HSE06 hybrid DFT gives the (111) orthorhombic BaCr2La2O9Ti surface [Cmmm, orthorhombic] (terminated by O (out of BaTiO) over half a layer of O, LaCr (out of LaCrO) and 2 O, from the bulk band edges) an EA of 2.61 eV.

r2SCAN meta-GGA gives the (0001) paralstonite Ba0.5Ca0.5CO3 surface (terminated by half a layer of Ca over CO3, from the bulk band edges) an EA of 0.38 eV.

r2SCAN meta-GGA gives the (0001) trigonal CHf2N4 surface [P-3m1, trigonal] (terminated by N over Hf, from the bulk band edges) an EA of 3.83 eV.

HSE06 hybrid DFT gives the (001) surface of Sr2BN2I [P21/m] (ending in N over B, from the bulk band edges) an EA of 1.44 eV.

HSE06 hybrid DFT predicts that the (110) antifluorite ORb2 surface (terminated by half a layer of ORb2 over ORb2, from the bulk band edges) has an EA of -0.11 eV.

HSE06 hybrid DFT gives the (10-11) rhombohedral Ba3Se8V2 surface [R-3m, rhombohedral] (terminated by half a layer of Ba over BaSe, from the bulk band edges) an EA of 3.01 eV.

r2SCAN meta-GGA gives the (010) surface of Cu2CdGeSe3S [Cm] (ending in half a plane of CuSe over CuSe, from the bulk band edges) an EA of 5.19 eV.

HSE06 hybrid DFT gives the (100) surface of RhSi3P3 [P21] (ending in half a plane of Si over P, P, Si and Si, from the bulk band edges) an EA of 3.91 eV.

r²SCAN+rVV10 predicts that the (10-1) monoclinic Bi3PS3 surface [P2_1/m, monoclinic] (terminated by S over S and Bi, from the bulk band edges) has an EA of 4.91 eV.

HSE06 hybrid DFT gives the (010) triclinic BLaN2 surface [P-1, triclinic] (terminated by N over B, from the bulk band edges) an EA of 2.32 eV.

r²SCAN+U gives the (010) monoclinic As2BaO8V surface [P2_1/c, monoclinic] (terminated by O over O, As and O, from the bulk band edges) an EA of 5.12 eV.

HSE06 hybrid DFT gives the (100) monoclinic Au2LaO16S4 surface [C2/m, monoclinic] (terminated by 2 O over 2 O, from the bulk band edges) an EA of 6.45 eV.

r²SCAN+rVV10 predicts that the (041) orthorhombic F3InZn surface [Cmcm, orthorhombic] (terminated by F over In, Zn, F and F, from the bulk band edges) has an EA of 4.73 eV.

r2SCAN meta-GGA predicts that the (110) tetragonal AgInMg2S4 surface [I-42m, tetragonal] (terminated by Mg2S2 over AgInS2, from the bulk band edges) has an EA of 4.06 eV.

HSE06 hybrid DFT gives the (001) orthorhombic O9P2SrV2 surface [Pnma, orthorhombic] (terminated by O over O and VO2P, from the bulk band edges) an EA of 4.53 eV.

r2SCAN meta-GGA gives the (110) tetragonal CuGe2O7Sr2 surface [P-42_1m, tetragonal] (terminated by Sr over 2 O, from the bulk band edges) an EA of 3.42 eV.

r2SCAN meta-GGA predicts that the (010) surface of FePSe [P21/c] (ending in PSe over Fe, from the bulk band edges) has an EA of 4.74 eV.

HSE06 hybrid DFT predicts that the (21-34) rhombohedral O12ReTm6 surface [R-3, rhombohedral] (terminated by O (out of O12ReTm6) over Tm6ReO11 (out of O12ReTm6) and O12ReTm6, from the bulk band edges) (remark: 4f levels left out) has an EA of 3.42 eV.

HSE06 hybrid DFT gives the (100) monoclinic CsO6UV surface [P2_1/c, monoclinic] (terminated by Cs over O, from the bulk band edges) an EA of 2.39 eV.

r2SCAN meta-GGA gives the (110) tetragonal AlNbO6Ti surface [P4_2nm, tetragonal] (terminated by 3 O over Al2Ti2Nb2O6, from the bulk band edges) an EA of 5.22 eV.

r2SCAN meta-GGA predicts that the (105) tetragonal Cu2HgO4 surface [I4_1/amd, tetragonal] (terminated by Cu (out of 3 Cu) over 2 O (out of HgO3) and Cu, from the bulk band edges) has an EA of 6.36 eV.

r2SCAN meta-GGA gives the (001) stannite-type CoCu2Se4Sn surface (terminated by half a layer of Cu over 2 Se, from the bulk band edges) an EA of 4.60 eV.

r2SCAN meta-GGA predicts that the (110) surface of Cs3AlGe2O7 [C2/c] (ending in half a plane of Cs4O2 over Ge, from the bulk band edges) has an EA of 0.18 eV.

r2SCAN meta-GGA predicts that the (100) orthorhombic ordered Ba0.5Ca0.5Ga2O4 surface [Imm2, orthorhombic] (terminated by BaCaO2 over O, from the bulk band edges) has an EA of 1.90 eV.